DFT results

At the optB88-vdW//rev-vdW-DF2 level, the reaction cyclo[C(C(CH)(CH3))CHCHC(CH3)CHCH]* + O* → cyclo[C(C(CH)(CH3))CHCHC(CH2)CHCH]* + OH* on Ru(10-11) (remark: the same calculation in rev-vdW-DF2 missed its lab check) shows an energy barrier measured from the isolated adsorbed reactants of 1.29 eV.
At the RPBE//rev-vdW-DF2 level, the reaction MoCp2Cl2* + Al(CH3)2* → MoCp2Cl* + Al(CH3)2Cl* on Mo(110) (remark: only an estimate, as no saddle converged) shows an energy barrier measured from the isolated adsorbed reactants of 1.04 eV.